When orthorhombic CaPtGa3 (Cmcm) is calculated with r2SCAN, the mean Bader basin volume V_Bader of Ca is 14.0 Å^3, the mean Bader basin volume V_Bader of Pt is 26.8 Å^3 and the mean Bader basin volume V_Bader of Ga is 18.1 Å^3.

When orthorhombic Mg2Ag5Au (Pbam) is calculated with r2SCAN, the mean Bader basin volume V_Bader of Mg is 6.1 Å^3, the mean Bader basin volume V_Bader of Ag is 20.5 Å^3 and the mean Bader basin volume V_Bader of Au is 24.9 Å^3.

We ran r2SCAN+rVV10 on NaInGeTe4 (I-4) and found that its mean Bader basin volume V_Bader of Na is 11.2 Å^3, its mean Bader basin volume V_Bader of In is 24.8 Å^3, its mean Bader basin volume V_Bader of Ge is 20.0 Å^3 and its mean Bader basin volume V_Bader of Te is 47.0 Å^3.

When monoclinic CaPtF6 (C2/m) is calculated with r2SCAN, the mean Bader basin volume V_Bader of Ca is 12.1 Å^3, the mean Bader basin volume V_Bader of Pt is 12.3 Å^3 and the mean Bader basin volume V_Bader of F is 16.2 Å^3.